| Formula | Space group | Theory | Remark | Result | measured |
|---|---|---|---|---|---|
| W4CuAgGa2 | Pm | PET-OMat-S (machine-learned potential) | - | lowest optical phonon at the zone centre (negative if imaginary) 40.66 cm⁻¹ | - |
| Cu2SO4 | P2/c | r²SCAN | doubtful: it includes the strain energy of another functional's geometry | formation energy -0.91 eV per atom | Cu2SO4 (Fddd): formation enthalpy -179.6 kcal/mol (298 K) |
| TiPdGe | P-6m2 | PBEsol | - | density of states within about 0.2 eV of the Fermi level 0.584 states/eV per atom; shear modulus (Hill average) 65.53 GPa; Young's modulus (Hill average) 173.5 GPa; elastic constant C11 291.4 GPa; elastic constant C12 169.5 GPa; elastic constant C13 92.66 GPa | - |
| Rb3CrH6 | Fm-3m | N12 | - | formation energy 0.02 eV per atom | - |